Simulation summary

Formula, Symmetry, Theory, Result, experiment
HgS, P63/mmc, rev-vdW-DF2, enthalpy of formation 0.00 eV per atom, "HgS (P3121): formation enthalpy -58.2 kJ/mol (298 K, red form)"
TiSe2, Pnma, r²SCAN+rVV10, density 5.099 g/cm^3; nearest-neighbor distance averaged over all atoms 2.502 angstrom; length of lattice vector a 11.58 angstrom; b lattice parameter 3.562 angstrom; lattice constant c 6.501 angstrom; closest interatomic contact involving titanium 2.499 angstrom, "TiSe2 (hexagonal, P-3m1): density 5.26 g/cm³"